First-principles data

| Crystal | Space group | Case | Theory | Result |
|---|---|---|---|---|
| pyrochlore Ca2Ru2O7 | - | - | r2SCAN meta-GGA | modulus of elasticity in shear 95 GPa; elastic modulus 240 GPa |
| Sc7Pd39BeSn8Si | Imm2 | (011) surface | GGA-PBEsol | γ_surf 1.50 J/m2 |